r2SCAN shifted to the HSE06 gap gives Cs₃Rb₄AgF₈ (space group C2/m) a direct optical absorption onset E_onset at 1 μm⁻¹ of 6.67 eV, a calculated onset–gap separation (E_onset − E_gap) of 1.72 eV, a direct optical absorption onset E_onset at 10 μm⁻¹ of 7.25 eV, a 589 nm absorption coefficient due to k-conserving transitions of 0.00 per μm and an ideal PCE at 0.5 μm absorber thickness (direct transitions only) of 0.0 %.
r2SCAN+U shifted to the HSE06 gap predicts that Ag₂ZnFeF₇ (space group Imma) has a direct optical absorption onset E_onset at 1 μm⁻¹ of 2.94 eV, a calculated onset–gap separation (E_onset − E_gap) of 0.01 eV, a direct optical absorption onset E_onset at 10 μm⁻¹ of 2.97 eV, a 589 nm absorption coefficient due to k-conserving transitions of 0.00 per μm and an ideal PCE at 0.5 μm absorber thickness (direct transitions only) of 4.2 %.
r2SCAN shifted to the HSE06 gap gives Sr₂ScAlO₅ (space group Cmc2₁) a direct optical absorption onset E_onset at 1 μm⁻¹ of 6.06 eV, a calculated onset–gap separation (E_onset − E_gap) of 0.44 eV, a direct optical absorption onset E_onset at 10 μm⁻¹ of 6.47 eV, a 589 nm absorption coefficient due to k-conserving transitions of 0.00 per μm and an ideal PCE at 0.5 μm absorber thickness (direct transitions only) of 0.0 %.
r2SCAN+rVV10 shifted to the HSE06 gap gives GaAlS₃ (space group P2₁/m) a direct optical absorption onset E_onset at 1 μm⁻¹ of 3.40 eV, a calculated onset–gap separation (E_onset − E_gap) of 0.72 eV, a direct optical absorption onset E_onset at 10 μm⁻¹ of 4.31 eV, a 589 nm absorption coefficient due to k-conserving transitions of 0.00 per μm and an ideal PCE at 0.5 μm absorber thickness (direct transitions only) of 1.4 %.
r2SCAN shifted to the HSE06 gap predicts that RbTbP₄O₁₂ (space group P2₁/c) (remark: 4f levels left out) has a direct optical absorption onset E_onset at 1 μm⁻¹ of 8.27 eV, a calculated onset–gap separation (E_onset − E_gap) of 0.72 eV, a direct optical absorption onset E_onset at 10 μm⁻¹ of 8.56 eV, a 589 nm absorption coefficient due to k-conserving transitions of 0.00 per μm and an ideal PCE at 0.5 μm absorber thickness (direct transitions only) of 0.0 %.
r2SCAN+U shifted to the HSE06 gap predicts that Ba2CrO4 (space group P21/c) has a direct optical absorption onset E_onset at 1 μm⁻¹ of 3.53 eV, a calculated onset–gap separation (E_onset − E_gap) of 0.22 eV, a direct optical absorption onset E_onset at 10 μm⁻¹ of 3.74 eV, a 589 nm absorption coefficient due to k-conserving transitions of 0.00 per μm and an ideal PCE at 0.5 μm absorber thickness (direct transitions only) of 1.3 %.
r2SCAN shifted to the HSE06 gap gives Cs₂TlSbF₆ (space group R3) a direct optical absorption onset E_onset at 1 μm⁻¹ of 4.99 eV, a calculated onset–gap separation (E_onset − E_gap) of 0.10 eV, a direct optical absorption onset E_onset at 10 μm⁻¹ of 5.24 eV, a 589 nm absorption coefficient due to k-conserving transitions of 0.00 per μm and an ideal PCE at 0.5 μm absorber thickness (direct transitions only) of 0.0 %.
r2SCAN+U shifted to the HSE06 gap predicts that Na3GaCr2O6 (space group C2/m) has a direct optical absorption onset E_onset at 1 μm⁻¹ of 5.35 eV, a calculated onset–gap separation (E_onset − E_gap) of 0.08 eV, a direct optical absorption onset E_onset at 10 μm⁻¹ of 5.51 eV, a 589 nm absorption coefficient due to k-conserving transitions of 0.00 per μm and an ideal PCE at 0.5 μm absorber thickness (direct transitions only) of 0.0 %.
r2SCAN shifted to the HSE06 gap gives Cs₃YAc₂O₆ (space group C2/m) a direct optical absorption onset E_onset at 1 μm⁻¹ of 4.07 eV, a calculated onset–gap separation (E_onset − E_gap) of 0.24 eV, a direct optical absorption onset E_onset at 10 μm⁻¹ of 5.77 eV, a 589 nm absorption coefficient due to k-conserving transitions of 0.00 per μm and an ideal PCE at 0.5 μm absorber thickness (direct transitions only) of 0.0 %.
r2SCAN shifted to the HSE06 gap gives CdGaAlS₄ (space group I4̄) a direct optical absorption onset E_onset at 1 μm⁻¹ of 3.60 eV, a calculated onset–gap separation (E_onset − E_gap) of 0.03 eV, a direct optical absorption onset E_onset at 10 μm⁻¹ of 4.41 eV, a 589 nm absorption coefficient due to k-conserving transitions of 0.00 per μm and an ideal PCE at 0.5 μm absorber thickness (direct transitions only) of 0.9 %.
r2SCAN shifted to the HSE06 gap gives Zr₂O(AsO₄)₂ (space group Cmce) a direct optical absorption onset E_onset at 1 μm⁻¹ of 6.35 eV, a calculated onset–gap separation (E_onset − E_gap) of 0.15 eV, a direct optical absorption onset E_onset at 10 μm⁻¹ of 6.64 eV, a 589 nm absorption coefficient due to k-conserving transitions of 0.00 per μm and an ideal PCE at 0.5 μm absorber thickness (direct transitions only) of 0.0 %.
r2SCAN+rVV10 shifted to the HSE06 gap predicts that Cu(NH3)5F2·NH3 (space group P21) has a direct optical absorption onset E_onset at 1 μm⁻¹ of 4.12 eV, a calculated onset–gap separation (E_onset − E_gap) of 0.02 eV, a direct optical absorption onset E_onset at 10 μm⁻¹ of 5.02 eV, a 589 nm absorption coefficient due to k-conserving transitions of 0.00 per μm and an ideal PCE at 0.5 μm absorber thickness (direct transitions only) of 0.0 %.
r2SCAN+U shifted to the HSE06 gap predicts that NiNb₂O₆ (space group P321) has a direct optical absorption onset E_onset at 1 μm⁻¹ of 4.02 eV, a calculated onset–gap separation (E_onset − E_gap) of 0.18 eV, a direct optical absorption onset E_onset at 10 μm⁻¹ of 4.29 eV, a 589 nm absorption coefficient due to k-conserving transitions of 0.00 per μm and an ideal PCE at 0.5 μm absorber thickness (direct transitions only) of 0.0 %.
r2SCAN+rVV10 shifted to the HSE06 gap gives C₁₈H₃₀Cl₂O₂P₂PtS₂ (space group P1̄) a direct optical absorption onset E_onset at 1 μm⁻¹ of 3.90 eV, a calculated onset–gap separation (E_onset − E_gap) of 0.08 eV, a direct optical absorption onset E_onset at 10 μm⁻¹ of 3.91 eV, a 589 nm absorption coefficient due to k-conserving transitions of 0.00 per μm and an ideal PCE at 0.5 μm absorber thickness (direct transitions only) of 0.1 %.
r2SCAN+rVV10 shifted to the HSE06 gap predicts that ordered Cs₀.₈K₀.₂Br (space group I4/mmm) has a direct optical absorption onset E_onset at 1 μm⁻¹ of 5.50 eV, a calculated onset–gap separation (E_onset − E_gap) of 0.03 eV, a direct optical absorption onset E_onset at 10 μm⁻¹ of 6.13 eV, a 589 nm absorption coefficient due to k-conserving transitions of 0.00 per μm and an ideal PCE at 0.5 μm absorber thickness (direct transitions only) of 0.0 %.
r2SCAN+rVV10 shifted to the HSE06 gap predicts that Rb₂AsI₅ (space group I4mm) has a direct optical absorption onset E_onset at 1 μm⁻¹ of 2.77 eV, a calculated onset–gap separation (E_onset − E_gap) of 0.16 eV, a direct optical absorption onset E_onset at 10 μm⁻¹ of 2.84 eV, a 589 nm absorption coefficient due to k-conserving transitions of 0.00 per μm and an ideal PCE at 0.5 μm absorber thickness (direct transitions only) of 7.0 %.
r2SCAN shifted to the HSE06 gap gives Ba₂Cu(BO₃)₂ (space group C2/m) a direct optical absorption onset E_onset at 1 μm⁻¹ of 3.95 eV, a calculated onset–gap separation (E_onset − E_gap) of 0.08 eV, a direct optical absorption onset E_onset at 10 μm⁻¹ of 3.95 eV, a 589 nm absorption coefficient due to k-conserving transitions of 0.00 per μm and an ideal PCE at 0.5 μm absorber thickness (direct transitions only) of 0.0 %.
r2SCAN+rVV10 shifted to the HSE06 gap predicts that Rb₂SiSe₃ (space group C2/m) has a direct optical absorption onset E_onset at 1 μm⁻¹ of 3.52 eV, a calculated onset–gap separation (E_onset − E_gap) of 0.59 eV, a direct optical absorption onset E_onset at 10 μm⁻¹ of 4.16 eV, a 589 nm absorption coefficient due to k-conserving transitions of 0.00 per μm and an ideal PCE at 0.5 μm absorber thickness (direct transitions only) of 1.1 %.
r2SCAN shifted to the HSE06 gap predicts that SrMgF₄ (space group P2₁) has a direct optical absorption onset E_onset at 1 μm⁻¹ of 9.32 eV, a calculated onset–gap separation (E_onset − E_gap) of 0.23 eV, a direct optical absorption onset E_onset at 10 μm⁻¹ of 9.99 eV, a 589 nm absorption coefficient due to k-conserving transitions of 0.00 per μm and an ideal PCE at 0.5 μm absorber thickness (direct transitions only) of 0.0 %.
r2SCAN shifted to the HSE06 gap gives RbY(SeO₄)₂ (space group P3̄) a direct optical absorption onset E_onset at 1 μm⁻¹ of 6.71 eV, a calculated onset–gap separation (E_onset − E_gap) of 0.50 eV, a direct optical absorption onset E_onset at 10 μm⁻¹ of 7.26 eV, a 589 nm absorption coefficient due to k-conserving transitions of 0.00 per μm and an ideal PCE at 0.5 μm absorber thickness (direct transitions only) of 0.0 %.
r2SCAN+U+rVV10 shifted to the HSE06 gap predicts that CrSn₂F₆ (space group P1̄) has a direct optical absorption onset E_onset at 1 μm⁻¹ of 4.09 eV, a calculated onset–gap separation (E_onset − E_gap) of 0.00 eV, a direct optical absorption onset E_onset at 10 μm⁻¹ of 4.49 eV, a 589 nm absorption coefficient due to k-conserving transitions of 0.00 per μm and an ideal PCE at 0.5 μm absorber thickness (direct transitions only) of 0.0 %.
r2SCAN shifted to the HSE06 gap predicts that Rb₂Li₃GaS₄ (space group Ibam) has a direct optical absorption onset E_onset at 1 μm⁻¹ of 4.41 eV, a calculated onset–gap separation (E_onset − E_gap) of 0.16 eV, a direct optical absorption onset E_onset at 10 μm⁻¹ of 4.73 eV, a 589 nm absorption coefficient due to k-conserving transitions of 0.00 per μm and an ideal PCE at 0.5 μm absorber thickness (direct transitions only) of 0.0 %.
r2SCAN shifted to the HSE06 gap predicts that SrAsF₅ (space group Pbcm) has a direct optical absorption onset E_onset at 1 μm⁻¹ of 7.05 eV, a calculated onset–gap separation (E_onset − E_gap) of 0.21 eV, a direct optical absorption onset E_onset at 10 μm⁻¹ of 7.18 eV, a 589 nm absorption coefficient due to k-conserving transitions of 0.00 per μm and an ideal PCE at 0.5 μm absorber thickness (direct transitions only) of 0.0 %.
r2SCAN+rVV10 shifted to the HSE06 gap gives C₁₆H₃₀Si₂ (space group P1̄) a direct optical absorption onset E_onset at 1 μm⁻¹ of 4.94 eV, a calculated onset–gap separation (E_onset − E_gap) of 0.09 eV, a direct optical absorption onset E_onset at 10 μm⁻¹ of 4.99 eV, a 589 nm absorption coefficient due to k-conserving transitions of 0.00 per μm and an ideal PCE at 0.5 μm absorber thickness (direct transitions only) of 0.0 %.
r2SCAN+rVV10 shifted to the HSE06 gap gives CsDySnBr6 (space group P312) (remark: 4f levels left out) a direct optical absorption onset E_onset at 1 μm⁻¹ of 4.19 eV, a calculated onset–gap separation (E_onset − E_gap) of 0.01 eV, a direct optical absorption onset E_onset at 10 μm⁻¹ of 4.28 eV, a 589 nm absorption coefficient due to k-conserving transitions of 0.00 per μm and an ideal PCE at 0.5 μm absorber thickness (direct transitions only) of 0.0 %.
r2SCAN+rVV10 shifted to the HSE06 gap predicts that C₁₁H₁₇FN₈O₃ (space group P1̄) has a direct optical absorption onset E_onset at 1 μm⁻¹ of 3.97 eV, a calculated onset–gap separation (E_onset − E_gap) of 0.04 eV, a direct optical absorption onset E_onset at 10 μm⁻¹ of 4.70 eV, a 589 nm absorption coefficient due to k-conserving transitions of 0.00 per μm and an ideal PCE at 0.5 μm absorber thickness (direct transitions only) of 0.0 %.
r2SCAN shifted to the HSE06 gap predicts that Cs₃BiF₆ (space group P2₁/c) has a direct optical absorption onset E_onset at 1 μm⁻¹ of 6.37 eV, a calculated onset–gap separation (E_onset − E_gap) of 0.05 eV, a direct optical absorption onset E_onset at 10 μm⁻¹ of 6.40 eV, a 589 nm absorption coefficient due to k-conserving transitions of 0.00 per μm and an ideal PCE at 0.5 μm absorber thickness (direct transitions only) of 0.0 %.
r2SCAN+rVV10 shifted to the HSE06 gap gives CsKAgBr3 (space group P21/m) a direct optical absorption onset E_onset at 1 μm⁻¹ of 3.91 eV, a calculated onset–gap separation (E_onset − E_gap) of 0.03 eV, a direct optical absorption onset E_onset at 10 μm⁻¹ of 4.23 eV, a 589 nm absorption coefficient due to k-conserving transitions of 0.00 per μm and an ideal PCE at 0.5 μm absorber thickness (direct transitions only) of 0.1 %.
r2SCAN shifted to the HSE06 gap predicts that NaBiWMoO₈ (space group I4̄) has a direct optical absorption onset E_onset at 1 μm⁻¹ of 4.43 eV, a calculated onset–gap separation (E_onset − E_gap) of 0.41 eV, a direct optical absorption onset E_onset at 10 μm⁻¹ of 4.46 eV, a 589 nm absorption coefficient due to k-conserving transitions of 0.00 per μm and an ideal PCE at 0.5 μm absorber thickness (direct transitions only) of 0.0 %.
r2SCAN shifted to the HSE06 gap gives Na₂HoWO₄(PO₄) (space group Ibca) (remark: 4f levels left out) a direct optical absorption onset E_onset at 1 μm⁻¹ of 6.51 eV, a calculated onset–gap separation (E_onset − E_gap) of 0.04 eV, a direct optical absorption onset E_onset at 10 μm⁻¹ of 6.76 eV, a 589 nm absorption coefficient due to k-conserving transitions of 0.00 per μm and an ideal PCE at 0.5 μm absorber thickness (direct transitions only) of 0.0 %.
r2SCAN shifted to the HSE06 gap predicts that alpha-Li₄Zn(PO₄)₂ has a direct optical absorption onset E_onset at 1 μm⁻¹ of 7.40 eV, a calculated onset–gap separation (E_onset − E_gap) of 0.57 eV, a direct optical absorption onset E_onset at 10 μm⁻¹ of 8.05 eV, a 589 nm absorption coefficient due to k-conserving transitions of 0.00 per μm and an ideal PCE at 0.5 μm absorber thickness (direct transitions only) of 0.0 %.
r2SCAN+U+rVV10 shifted to the HSE06 gap predicts that RaFeCl₄ (space group I4₁22) has a direct optical absorption onset E_onset at 1 μm⁻¹ of 4.04 eV, a calculated onset–gap separation (E_onset − E_gap) of 0.39 eV, a direct optical absorption onset E_onset at 10 μm⁻¹ of 5.53 eV, a 589 nm absorption coefficient due to k-conserving transitions of 0.00 per μm and an ideal PCE at 0.5 μm absorber thickness (direct transitions only) of 0.0 %.